First-principles data

| formula | symmetry | method | result |
|---|---|---|---|
| ordered ZnSe0.5Te0.5 | Pmc21 | Stillinger-Weber (force field) | wavenumber of the lowest-lying optical phonon at the Brillouin zone centre (negative if imaginary) 70.10 cm^-1 |
| Lu2SnSe (lutetium tin selenide) | R-3m | DFT (PBEsol) | wavenumber of the lowest-lying optical phonon at the Brillouin zone centre (negative if imaginary) 84.81 cm^-1; phonon contribution to the basal-plane electrical resistivity at 300 K 46.66 μΩ·cm; phonon contribution to the c-axis resistivity at 300 K 74.57 μΩ·cm; EPC constant λ 0.407; average distance an electron travels between collisions at 300 K 5.537 nm |